Computed values

An F atom (bonded to Si of the surface) of reacted HF (split into F (on Si) and H (on C)) on bare 4H-SiC(11-20) (coverage 0.93 per nm²) was studied in r²SCAN+rVV10 (remark: other products may be lower), where its bond length F-Si (to the surface) equals 1.59 Å and its height above the adsorbate-free surface's top heavy atom equals 1.4 Å.
Within r²SCAN+rVV10, an F atom (in F3Si; bonded to Si; one of 2 alike) of reacted SiF4 (split into F3Si (on Hf and O) and F (on Hf)) on fluorinated (001)-oriented m-HfO<sub>2</sub> slab with 7.6 bridge-bonded F atoms per nm² (coverage 0.95 per nm²) (remark: one of several forms of this termination; the surface is metastable, as it has a lower form; other products may be lower) is found to have a bond length F-Si of 1.56 Å and a height above the adsorbate-free surface's top heavy atom of 2.1 Å.
An F atom (in F3Si; bonded to Si, and to Ga of the surface) of reacted SiF4 (split into F3Si (on Ga and O) and F (on Ga)) on bare β-Ga<sub>2</sub>O<sub>3</sub> (010) surface (coverage 0.73 per nm²) was studied in r²SCAN+rVV10 (remark: the surface is metastable, as it has a lower form; other products may be lower), where its bond length F-Si equals 1.63 Å, its bond length F-Ga (to the surface) equals 2.13 Å and its height above the adsorbate-free surface's top heavy atom equals 1.4 Å.